Computed values

With optB88-vdW, we obtain for SrYPb6 (Fm-3m) a computed electronic band gap of 0.00 eV.
Calculations on rhombohedral As3Se4 (R-3m) with HISS yield a computed electronic band gap of 0.00 eV.
Calculations on orthorhombic Fe5Ir7 (Cmmm) with HSEsol (remark: not the ground state) yield a computed electronic band gap of 0.00 eV.
Calculations on In2Ga2Te3S3 (Cm) with DFT-LDA yield a computed electronic band gap of 0.22 eV.
With DFT (PBEsol), we obtain for monoclinic Ba3Ga2 (C2/c) a computed electronic band gap of 0.00 eV.
Calculations on a (110) thin film of RuCo2Al (approx. thickness 8 Å, Ti instead of the outermost Al) with r2SCAN meta-GGA (remark: doubtful) yield a computed electronic band gap of 0.00 eV.
With r2SCAN meta-GGA, we obtain for Al5GaS6 (Cm) a computed electronic band gap of 1.89 eV.
Calculations on the (010) surface of TiAu9 (C2/m) (6.0 Å film) with HSE06 hybrid DFT yield a computed electronic band gap of 0.00 eV.
With MS-B86bl, we obtain for a (101)-oriented tetragonal RhPd5 surface (P4/mmm) (film thickness 5.3 Å) a computed electronic band gap of 0.00 eV.
With r2SCAN meta-GGA, we obtain for a (0001)-oriented hexagonal PuCl3 surface (P63/m) (film thickness 6.2 Å) (remark: doubtful: the cell isn't fully relaxed) a computed electronic band gap of 0.00 eV.
Calculations on monoclinic La2Fe2CSi2 (C2/m) with HSE06 hybrid DFT yield a computed electronic band gap of 0.00 eV.
Calculations on cubic Ca2ZnSi (Fm-3m) with r2SCAN meta-GGA yield a computed electronic band gap of 0.00 eV.